formula	space group	case	theory	remark	result
wurtzite AlN	P63mc	B on Al's site next to B on Al's site, charge -1, spin 1/2, about C1 symmetry, nucleus: B with 3 N at 1.58 to 1.59 Å, part of the defect and with the most spin	HSE06 hybrid DFT	this charge is never the stable one	¹¹B quadrupolar coupling constant CQ 0.20 MHz; asymmetry parameter of the electric-field-gradient (EFG) tensor 0.47; N↑ − N↓ in the atom's Voronoi cell 0.473 electrons; integrated s spin density inside the atomic PAW sphere 0.029 electrons; p contribution to the site's PAW-sphere spin magnetisation 0.234 electrons
HCOOH* → CHOH* + O* step on the (10-15) facet of Ru precovered with 1.2 DMBD per nm²	-	1.69 nm² cell, dmbd: 2,3-dimethylbutadiene	rev-vdW-DF2	this method missed its lab check on clean surfaces' barriers; any barrier to entering the layer is left out	apparent activation energy relative to the gas-phase reactant -0.57 eV
Cl_i defect in amorphous In-Ga oxide, cation ratio In:Ga = 3:1	-	mean over sites, Fermi level at the conduction band minimum, against ½Cl2	DD-PBE0	a learned potential made the glass; not checked against measurements	defect formation energy, q = -1 -0.29 eV
4-atom tin cluster supported on monolayer HfS2 in the 1T phase	-	unreacted with the surface	HSE06+D3(BJ)//r2SCAN+rVV10	the same calculation in r2SCAN+rVV10 missed its lab check; the program warned about an electronic state	energy of the heaped or upright form relative to the flat-lying form 1.15 eV
Mo interstitial in a-La2O3	-	charge +1, mean over cells	DD-PBE0 on r2SCAN geometries	not checked against measurements; a learned potential made the glass; a saddle is unconfirmed; a lower path may be missing	barrier to diffuse 10 Å from its lowest-energy site 3.04 eV
bixbyite In2O3	-	C substitutional on O, net spin 0 μB at charge +6 and 1 μB at charge +5	DD-r2SCAN	it has rearranged away from the named sites; one charge is never the lowest (negative U); an unsure charge correction; the host also self-traps holes; such values missed their lab check	Eem for hole capture at q = +5 (vertical, if radiative) 1.11 eV
O vacancy near the interface of SiO2 on the polar faces of GaN	-	1.1 Å into the amorphous SiO2 from interface 2, the N face, (000-1), of GaN against SiO2, total charge 0, reaction: Si-Si + a free H atom → Si• + H-Si, or a bridge of H	r2SCAN + harmonic transition-state theory	one path at one site in one model; only H's modes are counted, with one too many at the saddle; no tunnelling; not checked against measurements	hydrogen-to-deuterium isotope effect on the forward reaction rate at 125 °C 0.6; hydrogen-to-deuterium isotope effect on the forward reaction rate at 400 °C 0.8; hydrogen-to-deuterium isotope effect on the backward reaction rate at 125 °C 2.0; hydrogen-to-deuterium isotope effect on the backward reaction rate at 400 °C 1.4
clean Ag(111)	-	ordered monolayer of the sulfonic acid C18H38O3S (R-SO3H → RSO3* + ½ H2, R = octadecyl), 3.47 molecules per nm², 1 per cell	optB88-vdW on rev-vdW-DF2 geometries	this kind of calculation missed its lab check; such changes were mostly too negative; noisy by about 0.05 eV	work function shift ΔΦ on coating 0.76 eV
α-cristobalite SiO2(101) with 4.9 single silanols per nm²	-	reaction O-H* + Ti(OEt)4 → O-Ti(OEt)3* + EtOH (first ligand exchange), 1.63 nm² cell	transition-state theory on r2SCAN+rVV10	this method missed its lab check on barriers; the products lie above the transition state	log10 k for the surface reaction of the adsorbed reactant (k in s⁻¹, 100 °C) 11.1; log10 k for the surface reaction of the adsorbed reactant (k in s⁻¹, 200 °C) 11.4; log10 k for the surface reaction of the adsorbed reactant (k in s⁻¹, 300 °C) 11.6; log10 k for the surface reaction of the adsorbed reactant (k in s⁻¹, 400 °C) 11.7
MoO2Br2(a) → MoO2Br(a) + Br(a) on Si-terminated Mo3Si(110) predosed to a coverage of 14.8 H atoms/nm²	-	1.35 nm² cell	r2SCAN+rVV10//rev-vdW-DF2	the same calculation in rev-vdW-DF2 missed its lab check on clean surfaces' barriers; the layer rearranges into a higher form than its reference, and a lower one may exist; the barrier may be too high, as the path starts above the reactants' lowest state	activation energy from the adsorbed reactant 1.42 eV
fluorinated α-Al2O3(0001) with 10.2 F/nm²	-	ligand transfer F* + AlCl(CH3)2 → CH3* + AlFCl(CH3), which hands CH3 to a top Al atom (originally bonded to 2 O and 2 F; already with 2 CH3 in place of as many F), 1.37 nm² cell	RPBE//r2SCAN+rVV10	r2SCAN+rVV10 missed its lab check on barriers; a lower path may exist; the barrier may be largely the molecule's release from another site; the starting surface has a lower form	intrinsic activation energy (relative to the adsorbed reactant) 3.31 eV; transition state energy with respect to the separated reactants 2.75 eV; reverse reaction barrier with the products still adsorbed 0.34 eV
3-atom Fe cluster on a free-standing MoS2 monolayer with 1/16 of the top-layer S atoms removed	-	lowest form found, unreacted with the surface	DFT (PBEsol)	the same calculation in r2SCAN+rVV10 missed its lab check; rests on an intact structure that is metastable against reacting with the surface; a cluster changed between flat and heaped in this method	E_f/atom, referenced to the bulk metal 1.42 eV; mean adsorption energy per atom relative to free atoms (positive = exothermic) 4.23 eV
elementary step TaI5* → TaI4* + I* on the Al-terminated (110) surface of Al3Ta at a preadsorbed Al coverage of 17.2 nm⁻²	-	1.4 nm² cell	optB88-vdW//rev-vdW-DF2	the same calculation in rev-vdW-DF2 missed its lab check on clean surfaces' barriers	apparent activation energy relative to the gas-phase reactant -2.10 eV; change in transition-state energy from the clean surface, with both energies relative to the gas 0.39 eV
CdF2(111)	-	reaction Cd(acac)2* → Cd vacancy + Cd(acac)2(g) at a top Cd atom (originally bonded to 7 F), 1.50 nm² cell	ωB97M-V//r2SCAN+rVV10	not checked against measurements	E_des of the etch product 3.81 eV
ZnO in the P63mc structure containing 5.9×10²⁰ titanium impurities per cubic centimeter on 1.39% of the zinc lattice positions	-	periodic array of neutral dopants, at the undoped r2SCAN lattice, no spin-orbit coupling	LAK on r2SCAN geometries	not checked against measurements	height of the Fermi level above the conduction band bottom for rigid-band doping of the pure crystal to the same free-electron density 1.181 eV; g(EF) of the undoped host in the rigid-band model at equal electron concentration 2e+21 per eV per cm³
orthorhombic Pca2_1 HfO2 with Al and Y on 3.12% and 3.12% of the cation sites and compensating V_O on 1.56% of the O sites	-	stress-free, one quasi-random Hf30AlYO63 cell, single domain, axis 1 the long one and 3 along the polarization as counted from fluorite	r2SCAN+rVV10	not checked against measurements	elastic constant C44 89 GPa; elastic constant C55 83 GPa; elastic constant C66 124 GPa